DFT results

the reaction Mo(C6H6)2* → Mo(cyclo[CCHCHCHCHCH])(C6H6)* + H* on Mo(110) precovered with 11.4 O per nm², 1.75 nm² cell; RPBE//rev-vdW-DF2 (remark: the layer has a lower arrangement that the search missed; the barrier may be too high, as the path starts above the reactants' lowest state; the layer rearranges into a higher form than its reference, and a lower one may exist; it binds differently on the clean surface; the clean surface's cell may differ in width); energy of the transition state less that on the clean surface, both relative to the gas 0.71 eV
LuNi4B [P6/mmm]; r2SCAN (remark: not checked against measurements); product ρλ of resistivity and mean free path (constant mean free path, along a) 22.3 ×10⁻¹⁶ Ω m²; product ρλ of resistivity and mean free path (constant mean free path, along c) 8.93 ×10⁻¹⁶ Ω m²; product ρλ of resistivity and mean free path (constant mean free path, averaged over directions) 14.9 ×10⁻¹⁶ Ω m²
YPd2Si2 (yttrium palladium silicide) [I4/mmm], structure optimized with r2SCAN; HSE06; ballistic conductance per area (across the (001) plane) 0.817 ×10¹⁵ S/m²; ballistic conductance per area (across the (100) plane) 0.554 ×10¹⁵ S/m²; ballistic conductance per area (across the (110) plane) 0.536 ×10¹⁵ S/m²; ballistic conductance per area (across the (101) plane) 0.617 ×10¹⁵ S/m²; ballistic conductance per area (across the (111) plane) 0.562 ×10¹⁵ S/m²
AlF adsorbate on γ-phase TiAl(110) with Al termination; rev-vdW-DF2; shortest bond from adsorbate Al to surface Ti 2.54 Å; shortest bond from adsorbate Al to surface Al 2.84 Å; Al-F bond length within the adsorbate 1.67 Å